## Ti2V3Cu (space group No. 166)
r2SCAN results
density of states within about 0.2 eV of the Fermi level: 1.065 states/eV per atom

## Cu2PS4 (space group I-42m)
PBEsol results
density of states within about 0.2 eV of the Fermi level: 0.856 states/eV per atom
shear modulus (Hill average): 16.43 GPa
Young's modulus (Hill average): 44.14 GPa
elastic constant C11: 55.95 GPa
elastic constant C12: 33.44 GPa
elastic constant C13: 49.39 GPa